crystal & case & theory & remark & largest depth attained by Ar along the inward normal from the uppermost host atom (negative above it) [Å] & shortest distance reached between the projectile and any magnesium atom [Å] & shortest distance reached between the projectile and any oxygen atom [Å] \\
\hline
pristine (100) facet of MgO & one impact of a neutral 15 eV Ar atom, incident along the normal, aimed at a point 0.1 Å from the middle of the widest gap between the top atoms, on a line that passes 1.40 Å from O at the top and 1.45 Å from Mg at the top, slab at 0 K & r²SCAN molecular dynamics & one trajectory, not a mean & -0.73 & 1.90 & 2.01 \\